DFT results

With HSE, we obtain for Ba₂SrIn₂As₃P (space group Cm) an energy of mixing ΔE_mix (reference states: Ba₂SrIn₂As₄ and Ba₂SrIn₂P₄, both in space group C2/m) of 5.722 meV/atom.